Calculated properties

compound; space group; system; theory; remark; result
α-NaFeO2-type HfSrN2; No. 166; -; r2SCAN; -; "nearest neighbours (Hf–N) 2.26 Å; nearest neighbours (Sr–N) 2.63 Å"
FeSc2Si2; No. 12; (2 0 -1) facet, outermost layer Sc, subsurface ScSi; r2SCAN; -; work function 3.1 eV
Ag4Rb2S3; No. 12; -; r2SCAN with HSE06 band edges; only lower bounds; n type limit below conduction band 0.29 eV
Ru2Gd5; No. 15; (0 0 1) facet, outermost layer GdRu, subsurface Gd; r2SCAN; -; work function 3.2 eV